Simulation summary

Within transition-state theory on HSE06-D3(BJ)//r²SCAN+rVV10, the reaction O-H* + Ru(tmm)(CO)3 → O-Ru(CO)3(tmm·H)* (Ru(tmm)(CO)3 = tricarbonyl(trimethylenemethane)ruthenium) at a full inhibitor layer of acetic acid (bound by AcOH + OH* → C2H3O2* + H2O; 3.4 per nm²), less one molecule per cell, on OH-terminated amorphous SiO2 (4.1 OH nm⁻²) (1.45 nm² cell, gas at 10 Pa) (remark: not checked against measurements; one patch of a glass that a learned potential made; the product can fall back, so it assumes a further step that takes 1 s; the slab has a lower form; with estimated vibrations) is found to have a base-10 logarithm of the per-site net rate in s⁻¹ at 150 °C, assuming no competing reactions of -11.0, a base-10 logarithm of the per-site net rate in s⁻¹ at 250 °C, assuming no competing reactions of -11.6 and a base-10 logarithm of the per-site net rate in s⁻¹ at 350 °C, assuming no competing reactions of -12.0.

The reaction Hf(OtBu)4 → Hf(OtBu)3* + OtBu* (Hf(OtBu)4 = tetrakis(tert-butoxo)hafnium) at a full inhibitor layer of (dimethylamino)trimethylsilane (bound by SiMe3(NMe2) → SiC5H14N* + ½ H2; 1.9 per nm²) on bare Ru(0001) (1.57 nm² cell, gas at 10 Pa) was studied in transition-state theory on r²SCAN+rVV10 (remark: not checked against measurements; from a constrained structure, not a true saddle; the final products' energy is unknown; the inhibitors move aside, over an unknown barrier; with estimated vibrations), where its base-10 logarithm of the per-site net rate in s⁻¹ at 150 °C, assuming no competing reactions equals -34.3, its base-10 logarithm of the per-site net rate in s⁻¹ at 250 °C, assuming no competing reactions equals -28.7 and its base-10 logarithm of the per-site net rate in s⁻¹ at 350 °C, assuming no competing reactions equals -24.9.

The reaction Hf(NEtMe)4 → C12H31HfN4* + H* (by C-H scission; Hf(NEtMe)4 = tetrakis(ethylmethylamido)hafnium) at a full inhibitor layer of butanal (bound by butanal → C4H7O* + ½ H2; 4.0 per nm²), less one molecule per cell, on clean W(110) (1.48 nm² cell, gas at 10 Pa) was studied in transition-state theory on rev-vdW-DF2//r²SCAN+rVV10 (remark: not checked against measurements; a product has no bond to the surface, and might desorb; assumes that the H is carried off; with estimated vibrations), where its base-10 logarithm of the per-site net rate in s⁻¹ at 150 °C, assuming no competing reactions equals -4.6, its base-10 logarithm of the per-site net rate in s⁻¹ at 250 °C, assuming no competing reactions equals -5.2 and its base-10 logarithm of the per-site net rate in s⁻¹ at 350 °C, assuming no competing reactions equals -5.5.

Within transition-state theory on optB88-vdW//r²SCAN+rVV10, the reaction AlMe2(OiPr) → AlMe(OiPr)* + Me* (AlMe2(OiPr) = isopropoxodimethylaluminium) at a full inhibitor layer of acetylacetone (enol) (bound by Hacac → C5H7O2* + ½ H2; 2.7 per nm²), less one molecule per cell, on clean Cu(111) (1.48 nm² cell, gas at 10 Pa) (remark: not checked against measurements; a lower path may exist; from a constrained structure, not a true saddle; the inhibitors move aside, over an unknown barrier; the product can fall back, so it assumes a further step that takes 1 s; with estimated vibrations) is found to have a base-10 logarithm of the per-site net rate in s⁻¹ at 150 °C, assuming no competing reactions of -10.3, a base-10 logarithm of the per-site net rate in s⁻¹ at 250 °C, assuming no competing reactions of -8.3 and a base-10 logarithm of the per-site net rate in s⁻¹ at 350 °C, assuming no competing reactions of -7.2.

Within transition-state theory on optB88-vdW//r²SCAN+rVV10, the reaction O-H* + BCl3 → O-BCl2* + HCl on OH-terminated amorphous Al2O3 (7.2 OH nm⁻²) (1.11 nm² cell, gas at 10 Pa) (remark: r2SCAN+rVV10 missed its lab check on sticking probabilities; a lower path may exist; includes a surface proton's move; one patch of a glass that a learned potential made; other bonds change too; the saddle may be that of another motion; the slab has a lower form; with estimated vibrations) is found to have a base-10 logarithm of the per-site net rate in s⁻¹ at 150 °C, assuming no competing reactions of 4.3, a base-10 logarithm of the per-site net rate in s⁻¹ at 250 °C, assuming no competing reactions of 4.3, a base-10 logarithm of the per-site net rate in s⁻¹ at 350 °C, assuming no competing reactions of 4.3 and a base-10 logarithm of the per-site net rate in s⁻¹ at 450 °C, assuming no competing reactions of 4.3.

The reaction O-H* + HfCl4 → O-HfCl3* + HCl at a full inhibitor layer of butanal (bound by butanal + H* → C4H9O*; 3.0 per nm²) on hydroxylated monoclinic ZrO2(-111) facet bearing 4.5 bridging OH groups per square nanometer (1.33 nm² cell, gas at 10 Pa) was studied in transition-state theory on optB88-vdW//r²SCAN+rVV10 (remark: not checked against measurements; a lower path may exist; from a constrained structure, not a true saddle; other bonds change too; the top may be a constrained point on the way into the layer; with estimated vibrations), where its base-10 logarithm of the per-site net rate in s⁻¹ at 150 °C, assuming no competing reactions equals -2.5, its base-10 logarithm of the per-site net rate in s⁻¹ at 250 °C, assuming no competing reactions equals -0.1 and its base-10 logarithm of the per-site net rate in s⁻¹ at 350 °C, assuming no competing reactions equals -0.1.

The reaction TiCl4 → TiCl3* + Cl* on amorphous HfO2 with 6.7 OH per nm² (1.19 nm² cell, gas at 10 Pa) was studied in transition-state theory on ωB97M-V//r²SCAN+rVV10 (remark: r2SCAN+rVV10 missed its lab check on sticking probabilities; a lower path may exist; a proton moves first, over the path's highest saddle; includes a surface proton's move; one patch of a glass that a learned potential made; other bonds change too; the adsorbed molecule has a nearly broken bond; the product can fall back, so it assumes a further step that takes 1 s), where its base-10 logarithm of the per-site net rate in s⁻¹ at 150 °C, assuming no competing reactions equals -4.7, its base-10 logarithm of the per-site net rate in s⁻¹ at 250 °C, assuming no competing reactions equals -3.8, its base-10 logarithm of the per-site net rate in s⁻¹ at 350 °C, assuming no competing reactions equals -3.2 and its base-10 logarithm of the per-site net rate in s⁻¹ at 450 °C, assuming no competing reactions equals -2.8.

Within transition-state theory on rev-vdW-DF2//r²SCAN+rVV10, the reaction N-H* + HfCp(NMe2)3 → N-Hf(C5H5)(NMe2)2* + HNMe2 (HfCp(NMe2)3 = (cyclopentadienyl)tris(dimethylamido)hafnium) at a full inhibitor layer of butylamine (bound by BuNH2 → C4H11N*; 1.7 per nm²), less one molecule per cell, on amorphous Si3N4 with surface densities of 4.3 NH2 and 4.3 NH per nm² (1.16 nm² cell, gas at 10 Pa) (remark: not checked against measurements; a spectator ligand has slipped on or left its metal; its edge-sharing tetrahedra may be unusually reactive; one patch of a glass that a learned potential made; the slab has a lower form; with estimated vibrations) is found to have a base-10 logarithm of the per-site net rate in s⁻¹ at 150 °C, assuming no competing reactions of -5.1, a base-10 logarithm of the per-site net rate in s⁻¹ at 250 °C, assuming no competing reactions of -5.1 and a base-10 logarithm of the per-site net rate in s⁻¹ at 350 °C, assuming no competing reactions of -5.0.

The reaction Hf(NMe2)4 → Hf(NMe2)3* + NMe2* (Hf(NMe2)4 = tetrakis(dimethylamido)hafnium) at a full inhibitor layer of aniline (bound by aniline → C6H6N* + ½ H2; 2.6 per nm²) on bare Mo(110) (1.54 nm² cell, gas at 10 Pa) was studied in transition-state theory on rev-vdW-DF2//r²SCAN+rVV10 (remark: not checked against measurements; from a constrained structure, not a true saddle; the final products' energy is unknown; with estimated vibrations), where its base-10 logarithm of the per-site net rate in s⁻¹ at 150 °C, assuming no competing reactions equals -36.5, its base-10 logarithm of the per-site net rate in s⁻¹ at 250 °C, assuming no competing reactions equals -30.8 and its base-10 logarithm of the per-site net rate in s⁻¹ at 350 °C, assuming no competing reactions equals -26.8.

Within transition-state theory on optB88-vdW//r²SCAN+rVV10, the reaction RuO4 → RuO3* + O* at a full inhibitor layer of pyridine (bound by pyridine → C5H4N* + ½ H2; 4.5 per nm²) on clean TiN(100) surface (1.78 nm² cell, gas at 10 Pa) (remark: not checked against measurements; from a constrained structure, not a true saddle; its electronic state is in doubt; other bonds change too; the adsorbed precursor is ionized, so this holds only at about one per cell; with estimated vibrations) is found to have a base-10 logarithm of the per-site net rate in s⁻¹ at 150 °C, assuming no competing reactions of 4.3, a base-10 logarithm of the per-site net rate in s⁻¹ at 250 °C, assuming no competing reactions of 4.3 and a base-10 logarithm of the per-site net rate in s⁻¹ at 350 °C, assuming no competing reactions of 4.2.

The reaction [C2H5O]* + Hf(NMe2)4 → NMe2* + [C2H5O]Hf(NMe2)3 (Hf(NMe2)4 = tetrakis(dimethylamido)hafnium) at a full inhibitor layer of ethanol (bound by EtOH + OH* → C2H5O* + H2O; 3.4 per nm²) on native oxide of molybdenum, modeled as amorphous MoO3 with 4.1 OH per nm² (1.46 nm² cell, gas at 10 Pa) was studied in transition-state theory on rev-vdW-DF2//r²SCAN+rVV10 (remark: not checked against measurements; from a constrained structure, not a true saddle; one patch of a glass that a learned potential made; with estimated vibrations), where its base-10 logarithm of the per-site net rate in s⁻¹ at 150 °C, assuming no competing reactions equals 4.1, its base-10 logarithm of the per-site net rate in s⁻¹ at 250 °C, assuming no competing reactions equals 4.1 and its base-10 logarithm of the per-site net rate in s⁻¹ at 350 °C, assuming no competing reactions equals 4.0.